Calculated properties

Crystal, System, Theory, Remark, Result
"1H-MoS2 monolayer, free-standing, with one top-side S point vacancy and one Ca atom", "as adsorbed, bottom-side approach", r²SCAN+rVV10, -, Bader charge of Ca 1.52 e; Hirshfeld moment on Ca 0.01 μ_B; total magnetic moment 2 μ_B; nearest-neighbour Ca–S distance 2.55 Å
gas-phase reaction BBr2I⁻ → BBr2⁻ + I, -, ωB97M-V//ωB97X-D3(BJ), not checked against measurements, reaction energy for dissociation at 0 K 2.65 eV
gas-phase reaction BiH3 → BiH2 + H, -, ωB97M(2)//PBE0-D3(BJ), not checked against measurements, enthalpy of bond dissociation at 298 K 245.0 kJ mol⁻¹
180° domain wall of (110) orientation in ZrO2 in its polar orthorhombic Pca2_1 structure, with the tetragonal pattern kept and the polar layers in register, HSE06 on r²SCAN+rVV10 geometries, not checked against measurements, "domain wall energy 254.6 mJ/m²; rigid-wall hopping barrier for one step, O staying in its cation tetrahedron 35.9 mJ/m²"